rhombohedral ordered Sc0.5In0.5N [#166] was studied in revTPSS, where its V/N equals 12.1 A^3/atom.